DFT results

Crystal  Space group  Case  Method  Remark  Result
KAgH2  C2/m, no. 12  -  r2SCAN  without LO-TO splitting  top zone-centre optical mode 1197 1/cm
InGa3N3Sb  P3m1, no. 156  -  PET-MAD-S 1.6 (machine-learned potential)  -  mean atomic volume 16.6 Å^3/atom
Cs2AgRhCl6  P-3m1, no. 164  under biaxial strain of -1% in the (10-10) plane  PBEsol  without LO-TO splitting  top zone-centre optical mode 313 1/cm
K4H2ClBr  P2/m  at 2 GPa  r2SCAN  -  calculated minimum direct band gap 4.506 eV
Al4AsSb3  P-4m2, no. 115  +2% uniaxial strain parallel to [100]  r2SCAN  -  mean atomic volume 28.1 Å^3/atom
Ti2SSeTe2  P3m1, no. 156  -  r²SCAN+rVV10  -  E_form -1.15 eV atom⁻¹
HfAgSn2  P4/mmm, no. 123  -  r²SCAN+rVV10  -  electronic density of states near the Fermi level (within about 0.2 eV) 0.419 states/eV per atom; average Fermi velocity 6.119 10⁵ m/s
Sc2BiSe  R-3m, no. 166  -  HSE06  -  c13 55.79 GPa; c33 124.7 GPa; c44 59.76 GPa; Poisson's ratio (Hill) 0.248; longitudinal sound velocity v_l (polycrystalline) 4.495 km s⁻¹; transverse elastic wave velocity in the polycrystal 2.601 km s⁻¹
ScO2  C2/m  +3% uniaxial strain along [100]  r2SCAN  -  wavenumber of the lowest-lying optical phonon at the Brillouin zone centre (negative if imaginary) 202.0 1/cm
PbTi2O5  Pmmn, no. 59  -  AM05+U  -  m_h* (harmonic average over directions) 1.581 m₀
Na2BiInTe4  P2/m, no. 10  -  r2SCAN  -  E_form -0.67 eV atom⁻¹
AgMgRhH6  F-43m, no. 216  -  AM05  -  c44 19.72 GPa; Poisson's ratio (Hill) 0.379; longitudinal sound velocity v_l (polycrystalline) 4.397 km s⁻¹; transverse elastic wave velocity in the polycrystal 1.941 km s⁻¹; Debye characteristic temperature from elastic data 322.5 K
LiNbIrIn  F-43m, no. 216  -  PBEsol  -  conduction-band effective mass 0.32 m₀
Au5Si  P-62m, no. 189  -  SevenNet-l3i5 (machine-learned potential)  doubtful: it relaxed to a cell whose proportions differ from the given one's by over 8%  wavenumber of the lowest-lying optical phonon at the Brillouin zone centre (negative if imaginary) -91.25 1/cm
NaLiCdO2  C2/m, no. 12  -  GW (G0W0@r²SCAN)  -  calculated band gap E_g 2.64 eV
Pb5S4Se  R-3m  -  PBEsol  -  E_form -0.56 eV atom⁻¹
AuSi  Immm, no. 71  -  r2SCAN  -  wavenumber of the lowest-lying optical phonon at the Brillouin zone centre (negative if imaginary) 44.64 1/cm
zirconium titanate (ZrTiO4)  I41md, no. 109  -  r2SCAN  -  mean atomic volume 11.6 Å^3/atom
SrSiNb2O8  C2/m, no. 12  -  SevenNet-0 (machine-learned potential)  -  mean atomic volume 15.2 Å^3/atom
CuIn  P63/mmc  -  r2SCAN  -  wavenumber of the lowest-lying optical phonon at the Brillouin zone centre (negative if imaginary) 102.0 1/cm
Ti2InN  R3m, no. 160  -  OFR2  -  E_form -1.21 eV atom⁻¹
WMo2Ru2  Fmm2, no. 42  -  SevenNet-l3i5 (machine-learned potential)  -  highest Γ-point phonon frequency of the simulation cell 208.1 1/cm
B2 TiCo  -  under +2.25% shear between [001] and [110]  PBEsol  -  total magnetic moment per atom 0.39 μB/atom
LaCoPoO6  P312, no. 149  -  PBEsol  without LO-TO splitting  top zone-centre optical mode 640 1/cm
IrAgCu6  P4/mmm, no. 123  -  WC  -  electronic density of states near the Fermi level (within about 0.2 eV) 0.514 states/eV per atom
vanadium diarsenide (VAs2)  P6422, no. 181  -  PET-OMat-S (machine-learned potential)  -  E_form -0.02 eV atom⁻¹
Sc2SSe2  Immm  at 3 GPa  MACE-MPA-0 (machine-learned potential)  -  mean atomic volume 22.0 Å^3/atom
LaNi4In  F-43m, no. 216  -  HSE06  -  K_0 125 GPa
AuSn2  Pnnm, no. 58  under biaxial strain of +3% in the (010) plane  HSE06  -  electronic density of states near the Fermi level (within about 0.2 eV) 0.321 states/eV per atom; elastic strain energy 14.66 meV/atom; mean in-plane stress σ_∥ (positive = tensile) 2.742 GPa
Rb2LuSbTe4  P2/m, no. 10  -  r2SCAN  -  mean atomic volume 37.1 Å^3/atom
La3Ga2  I4/mmm, no. 139  under biaxial strain of +3% in the (001) plane  PBEsol  -  mean atomic volume 26.7 Å^3/atom
YAlCO  R-3m  -  HSE06  -  calculated band gap E_g 1.27 eV